crystal; symmetry; case; lab value; functional; calculated bandgap [eV]
Cd4MgSTe4; No. 160; -; -; DFT-HSE06; 1.25
ScBiO3; No. 148; -; -; PBEsol0; 4.10
In4Ga3P3As4; R3m; -1.5% uniaxial strain along [0001]; -; PBE0; 1.38
CdTa2O6; C2/m; -; -; HISS; 6.22
Zr2Ti2GeSi; No. 99; under biaxial strain of +2% in the (001) plane; -; HISS; 0.00
Y2Se3; No. 167; in the unit cell of Sc2Se3; -; DFT (LDA); 1.62
Hf5S; C2/m; -; -; DFT-HSE06; 0.00
CsAuH3; No. 139; -; -; BLYP; 3.22
Sc2HgAl; No. 123; -; -; DFT-HSE06; 0.00
Sr2SI2; No. 166; -; -; B1WC; 3.96
VIn3O4Cl4; No. 42; -; -; r²SCAN0; 4.50
Li3CeBi2; P-3m1; +0.75% biaxial strain in the (10-10) plane; -; DFT-HSE06; 0.30
CdHg5S2Te4; P3m1; -; -; N12; 0.00
ordered In0.5Al0.5N; No. 156; under biaxial strain of +1% in the (11-20) plane, other dimensions fixed; In0.5Al0.5N (alloy, wurtzite, P63mc): optical gap = 2.56 eV (film, sputtered on sapphire, degenerate n-type 10^20-10^21 cm-3, Burstein-Moss shifted); GW (G0W0 from r²SCAN); 2.01
CaAl2Si2O8; No. 147; -; -; GW (G0W0 from r²SCAN); 8.12
K2PbGeBr6; R3; at 3 GPa; -; DFT-HSE06; 2.43